Computed values

DFT-HSE06 predicts that HgCN2 in P21/c has a theoretical band gap of 3.0 eV. PET-OMat-S (machine-learned potential) gives Ga3Ni2Y2 in C2/m (remark: without LO-TO splitting) a highest zone-center phonon frequency of 220 cm-1. DFT-r2SCAN gives Ga5PtU in P4/mmm (remark: doubtful) a net magnetic moment of 0.2 μB/atom. DFT-r2SCAN predicts that Mn2NiPdSb2 in R3m has a density of states within about 0.2 eV of the Fermi level of 0.292 states/eV per atom, a spin polarisation near the Fermi level of 43.46 % and a largest spin moment on one atom of 4.044 μB. DFT-HSE06 gives AlCo2GaMn2Pd2 in P-4m2 a volume of 14 Å³/atom. MS-B86bl predicts that S4VZr in P-3m1 has a net magnetic moment of 0.2 μB/atom. DFT-r2SCAN predicts that Al4As4InSb in I-4m2 (lattice fixed to that of GaAl4As4Sb) has a bulk modulus of 81 GPa. DFT (LDA) predicts that BaGa6 in Cmcm (remark: doubtful: it includes the strain energy of another functional's geometry) has a formation energy of -0.3 eV/atom. As measured, InSe (phase not stated) at ambient pressure has a band gap of 1.26 eV. HSE12s gives rock-salt indium monoselenide in Fm-3m (at 1.5 GPa) a theoretical band gap of 0.0 eV. HSE06+D3 predicts that Br2I6NbTa in C2 has a theoretical smallest direct gap of 0.980 eV. rev-vdW-DF2 gives Ag9Pt in Pmmm (remark: doubtful: it includes the strain energy of another functional's geometry) a formation energy of 0.0 eV/atom. DFT-r2SCAN gives AsCaO6Sb in P312 a volume of 12 Å³/atom. DFT-PBEsol predicts that InAsS4 in I-4 has a hole mass (harmonic mean over directions) of 0.894 m_e, a shear modulus (Hill average) of 10.27 GPa, a Young's modulus (Hill average) of 25.77 GPa, an elastic constant C11 of 29.27 GPa and an elastic constant C12 of 4.21 GPa. DFT-PBEsol gives Ag2GeMgSe4 in P1 a formation energy of -0.4 eV/atom. DFT-r2SCAN gives Ca5Ir2O12Sr in P1 a volume of 14 Å³/atom. PBEsol+U+SOC predicts that AgGdMg2 in I4/mmm (at 3 GPa) has a density of states within about 0.4 eV of the Fermi level of 0.435 states/eV per atom, a largest spin moment on one atom of 7.013 μB and a largest orbital moment on one atom, in size of 0.012 μB.